Simulation summary

r²SCAN+rVV10 gives dimethylbis(methylcyclopentadienyl)hafnium adsorbed on clean Cu(111) (1.48 nm² supercell) a d(H_ads–Cu_surf), shortest of 2.05 Å and a total Bader charge of the adsorbed molecule of 0.04 e.
transition-state theory on rev-vdW-DF2//r²SCAN+rVV10 predicts that the reaction N-H* + MoO2Cl2 → N-MoO2Cl* + HCl on θ-TaN(0001), with a full layer of NH in the places of the next N (0.89 nm² cell, gas at 10 Pa) (remark: this method missed its lab check on sticking probabilities; crowded by its periodic images; its electronic state is in doubt; the adsorbed molecule is an ion; with estimated vibrations) has an Arrhenius activation energy referenced to the adsorbed state at 250 °C of 0.93 eV and a common logarithm of the forward reaction rate coefficient (per second, from the adsorbed state) at 250 °C of 2.7.
transition-state theory on r²SCAN+rVV10 predicts that MoCl5 adsorbed on a full inhibitor layer of aniline (bound by aniline → C6H6N* + ½ H2; 3.5 per nm²), less one molecule per cell, on W(110), with half a layer of O in threefold hollows (2×1) (1.70 nm² cell, gas at 10 Pa) (remark: not checked against measurements; with estimated vibrations) has a log10 θeq of the intact molecule at 400 °C, neglecting reactions of 0.0.
r²SCAN+rVV10 gives tetrakis(dimethylamido)hafnium adsorbed on a full inhibitor layer of butanoic acid (bound by nPrCOOH + OH* → C4H7O2* + H2O; 5.0 per nm²) on a-HfO2 slab with 6.7 surface OH per nm² (1.19 nm² supercell) (remark: one patch of a glass that a learned potential made) a closest H···H contact between the adsorbed molecule and the inhibitor layer of 2.31 Å, a height of the precursor's Hf relative to the undisturbed layer's topmost non-H atom of 2.3 Å and a total Bader charge of the adsorbed molecule of 0.02 e.